Simulation summary

DFT-HSE06 run on hexagonal AuCu₅ in P6̄2m finished: cell volume per atom = 13 A^3/atom